According to LDA, Hf-doped rutile TiO2 (2 Hf replacing Ti in 8 formula units) (one quasi-random cell, stress-free, space group P1, the ideal rutile cell's axes a ≤ b, single domain at 0 K and fixed strain) (remark: the same calculation in r2SCAN+rVV10 missed its lab check; the cell is polar, so this may be a frozen ferroelectric's response; undoped rutile TiO2 comes out much too soft) has an average static dielectric constant of 157, a static dielectric constant along a of 174, a static permittivity εb of 195 and a total (ionic + electronic) dielectric constant in the c direction of 103.
At the GGA-PBEsol level, ZrO2 (Pca2₁) doped with Sn at 18.8% of the cation sublattice (stress-free, one quasi-random Zr26Sn6O64 cell) shows a direction-averaged clamped-strain static permittivity of 26.4, a clamped static relative permittivity along a (long axis) of 20.9, a static relative permittivity εr along the b axis at constant strain of 27.9 and a polar-axis (c) static dielectric constant, strain-clamped of 30.5.
According to HSE, yttrium and gadolinium co-doped monoclinic Hf0.5Zr0.5O2 (P21/c) on 6.25% and 6.25% of cation sites respectively, with 3.12% of O sites vacant for charge compensation (stress-free, one quasi-random Hf14Zr14Y2Gd2O62 cell) has a direction-averaged clamped-strain static permittivity of 18.0, an ε_min^S (static, smallest principal value) of 15.8, a middle eigenvalue of the static dielectric tensor at fixed strain of 18.4 and a largest principal static relative permittivity ε^S of 19.9.
At the r²SCAN level, tetragonal (P42/nmc) HfO2 with Si on 3.12% of the cation sites and uncompensated vacancies on 1.56% of the O sites (stress-free, one quasi-random Hf31SiO63 cell) (remark: the same calculation in r2SCAN+rVV10 missed its lab check; the tetragonal cell is distorted, and is tetragonal only on average; the cell is held, and may deform if free; linear only in small fields; functionals disagree widely) shows a direction-averaged clamped-strain static permittivity of 33.0, an ε_min^S (static, smallest principal value) of 18.3, a middle eigenvalue of the static dielectric tensor at fixed strain of 36.0 and a largest principal static relative permittivity ε^S of 44.8.
According to GGA-PBEsol, Ce-doped rutile TiO2 (3 Ce replacing Ti in 8 formula units) (one quasi-random cell, stress-free, space group C2, the ideal rutile cell's axes a ≤ b, single domain at 0 K and fixed strain) (remark: the same calculation in r2SCAN+rVV10 missed its lab check; the cell is polar, so this may be a frozen ferroelectric's response; undoped rutile TiO2 comes out much too soft) has an average static dielectric constant of 49.1, a static dielectric constant along a of 44.2, a static permittivity εb of 44.2 and a total (ionic + electronic) dielectric constant in the c direction of 58.9.
According to LDA, Al,Ta-codoped polar orthorhombic ZrO2 (Pca2₁) with 6.25% Al and 6.25% Ta on the cation sites (stress-free, one quasi-random Zr28Al2Ta2O64 cell) has a direction-averaged clamped-strain static permittivity of 25.1, a clamped static relative permittivity along a (long axis) of 20.7, a static relative permittivity εr along the b axis at constant strain of 27.1 and a polar-axis (c) static dielectric constant, strain-clamped of 27.4.
According to LDA, perovskite SrHfO3:Mg,Nb (1 Mg_Hf + 2 Nb_Hf per 8 f.u.) (lowest arrangement found, stress-free, space group P-1, pseudocubic axes a ≤ b ≤ c, single domain at 0 K and fixed strain) (remark: the same calculation in r2SCAN+rVV10 missed its lab check) has an average static dielectric constant of 34.2, a static dielectric constant along a of 34.9, a static permittivity εb of 35.9 and a total (ionic + electronic) dielectric constant in the c direction of 31.8.
According to r²SCAN, t-ZrO2:Ba (P42/nmc) with 3.12% Ba on the cation sublattice and 1.56% charge-compensating V_O on the O sublattice (clamped to the polar phase's (001) plane at -2% biaxial strain, in its own lowest orientation, one quasi-random Zr31BaO63 cell) (remark: the same calculation in r2SCAN+rVV10 missed its lab check; the tetragonal cell is distorted, and is tetragonal only on average) has a direction-averaged clamped-strain static permittivity of 52.2, an out-of-plane static permittivity at constant strain, with the four-fold axis perpendicular to the film of 21.0, an ε_min^S (static, smallest principal value) of 20.9, a middle eigenvalue of the static dielectric tensor at fixed strain of 56.6 and a largest principal static relative permittivity ε^S of 79.0.
According to HSE, monoclinic HfO2, space group P21/c, with Sc on 6.25% and Ta on 6.25% of cation sites (stress-free, one quasi-random Hf28Sc2Ta2O64 cell) has a direction-averaged clamped-strain static permittivity of 17.5, an ε_min^S (static, smallest principal value) of 14.6, a middle eigenvalue of the static dielectric tensor at fixed strain of 18.1 and a largest principal static relative permittivity ε^S of 19.8.
According to r²SCAN, t-HfO2:Ni (P42/nmc) with 3.12% Ni on the cation sublattice and 1.56% charge-compensating V_O on the O sublattice (stress-free, one quasi-random Hf31NiO63 cell) (remark: the same calculation in r2SCAN+rVV10 missed its lab check; the tetragonal cell is distorted, and is tetragonal only on average; the cell is held, and may deform if free; functionals disagree widely) has a direction-averaged clamped-strain static permittivity of 37.9, an ε_min^S (static, smallest principal value) of 19.4, a middle eigenvalue of the static dielectric tensor at fixed strain of 36.9 and a largest principal static relative permittivity ε^S of 57.4.
According to GGA-PBEsol, the 4-formula-unit SrTiO3 perovskite supercell with 1 Hf substituted for Ti ((110) film clamped to the lattice of SrRuO3, space group P1, pseudocubic axes a ≤ b, single domain at 0 K and fixed strain) (remark: the same calculation in r2SCAN+rVV10 missed its lab check; a very soft mode makes the permittivity uncertain normal to the film; for one orientation of the dopants; the cell is polar, so this may be a frozen ferroelectric's response; omits the quantum motion that keeps real SrTiO3 non-polar) has an average static dielectric constant of 92.8, a static dielectric constant εs normal to the film plane of 123, a static dielectric constant along a of 93.4, a static permittivity εb of 113 and a total (ionic + electronic) dielectric constant in the c direction of 71.7.
According to r2SCAN+rVV10, vacancy-compensated Sr-doped Hf0.5Zr0.5O2 (monoclinic, P21/c) with 6.25% Sr on cation sites and 3.12% vacancies on O sites (clamped to the polar phase's (111) plane at +2% biaxial strain, in its own lowest orientation, one quasi-random Hf15Zr15Sr2O62 cell) (remark: not checked against measurements) has a direction-averaged clamped-strain static permittivity of 19.6, a static ε^S33 in the film frame, long axis at ~55° and twofold axis at ~55° to the film normal, normal within the obtuse monoclinic angle of 20.6, an average ion-clamped dielectric constant ε∞ of 4.75, an ε_min^S (static, smallest principal value) of 16.9, a middle eigenvalue of the static dielectric tensor at fixed strain of 20.6 and a largest principal static relative permittivity ε^S of 21.4.